Mn3Pt3SbP2 (P-6); PBE; DOS within ~0.2 eV of EF 0.476 states/eV per atom; electron spin polarization in an energy window around EF 6.18 %; maximum site-projected spin moment 3.599 Bohr magnetons
Hf4ZrS10, sheet, +3% uniaxial strain in its plane, at right angles to a shortest lattice vector; LAK; calculated direct band gap 1.686 eV
YCuNi4 (Cmmm); PBEsol; formation energy per atom -0.30 eV atom⁻¹
MgHfO3 (C2/m); PBE; polycrystalline shear wave velocity 2.461 km/s; elastic-constant Debye temperature TD 348.4 K
Ti2PtNiSi2 (P21/m); SevenNet-l3i5 (machine-learned potential); volume per atom 14.1 Å^3/atom
MgZnO2 (Pmc21), uniaxially strained by -2% along [100]; PBEsol; a-axis length 3.205 Å; unit cell dimension b 5.654 Å; c-axis length 5.192 Å; density 4.296 g/cm3; ⟨dNN⟩ 1.963 Å; d_min(O–first shell) 1.957 Å
AsB3O6 (C2), uniaxially strained by +2% along [001]; PBEsol; calculated electronic band gap 4.44 eV
beta-Mg3As2; PET-OMat-S+D3(BJ) (machine-learned potential); G_Hill 27.81 GPa; Hill Young's modulus EH 72.12 GPa; elastic modulus C11 104.1 GPa; elastic modulus C12 46.81 GPa; elastic modulus C13 36.43 GPa; elastic modulus C33 88.33 GPa
GdFePt (Imma); r2SCAN (remark: doubtful: it includes the strain energy of another functional's geometry); formation energy per atom -0.61 eV atom⁻¹
TiMoNi2Si2 (Pmc21); SevenNet-0 (machine-learned potential) (remark: without LO-TO splitting); highest phonon wavenumber at q = 0 (without LO–TO splitting) 372 1/cm
Zn4Bi2S (P4/mmm); PBE; density 6.665 g/cm3; ⟨dNN⟩ 2.783 Å; a-axis length 5.651 Å; c-axis length 5.552 Å; average distance from the Bi site to its 6 nearest neighbors 2.809 Å
LaBiIn2O6 (R32); PBEsol; volume per atom 13.9 Å^3/atom
YInAl2N4 (R3m); PET-OMAD-S+D3(BJ) (machine-learned potential); elastic modulus C44 113.9 GPa; Hill-averaged Poisson ratio 0.234; longitudinal acoustic velocity (polycrystalline average) 7.788 km/s; polycrystalline shear wave velocity 4.591 km/s; elastic-constant Debye temperature TD 689.7 K
MgZn3Te4 (P3m1); PBE; density 4.936 g/cm3; ⟨dNN⟩ 2.694 Å; a-axis length 4.413 Å; c-axis length 14.58 Å; average distance from the Mg site to its 4 nearest neighbors 2.776 Å
WHf2SnS8 (C2/m); TPSS; DOS within ~0.4 eV of EF 0.323 states/eV per atom
HfTiO4 (Pmmm), uniaxially strained by -3.6% along [100]; r2SCAN; calculated direct band gap 2.335 eV
Zr3O (R-3c), uniaxially strained by +1.5% along [0001]; AM05 (remark: doubtful); DOS within ~0.2 eV of EF 0.438 states/eV per atom
AlSn2VO8 (I-4); r2SCAN (remark: doubtful: it includes the strain energy of another functional's geometry); formation energy per atom -2.22 eV atom⁻¹
GdCo9As2 (I41/amd); PBE+U; a-axis length 9.790 Å; c-axis length 6.372 Å
β-K2CO3; rev-vdW-DF2 (remark: doubtful: it includes the strain energy of another functional's geometry); formation energy per atom -1.91 eV atom⁻¹ [expt.: K2CO3 (P21/c): formation enthalpy -1151 kJ/mol, or -1.9882 eV/atom (298 K)]
Cd2ZnS2Se (P3m1); MS2 (remark: doubtful: it includes the strain energy of another functional's geometry); formation energy per atom -0.63 eV atom⁻¹
Cu3NbSe2S2 (Cmm2), -1% biaxial strain parallel to (001); HSE06; calculated direct band gap 2.901 eV
RbKCl2 (P4/mmm), +0.5% uniaxial strain along [100]; PBE; static dielectric constant κ 6.2
CuIn4 (Ccce); MACE-MPA-0 (machine-learned potential); volume per atom 23.9 Å^3/atom